crystal & system & functional & remark & activation barrier from the adsorbed reactant [eV] \\
\hline
reaction Rh(acac)(cod)* → Rh(cyclo[CCH2CH2CHCHCH2CH2CH])(acac)* + H* on Rh(211) precovered with 5.6 Al per nm² & 1.78 nm² cell, acac: acetylacetonate, cod: 1,5-cyclooctadiene & rev-vdW-DF2 & this method missed its lab check on clean surfaces' barriers; it may split as it lands & 0.66 \\
O$_2$* → 2 O* on Me-amd-precovered Ir(111) (2.5 Me-amd nm⁻²) & 1.61 nm² cell, Me-amd: N,N'-dimethylacetamidinate & RPBE//rev-vdW-DF2 & an adsorbed state may be short-lived & 0.07 \\
reaction chd* → cyclo[CH2CHCHCHCHCH]* + H* on Ru(0001) precovered with 0.6 cymene per nm² & 1.59 nm² cell, chd: 1,3-cyclohexadiene, cymene: p-cymene & rev-vdW-DF2 & this method missed its lab check on clean surfaces' barriers; the top lies below the separated reactants or products & -0.04 \\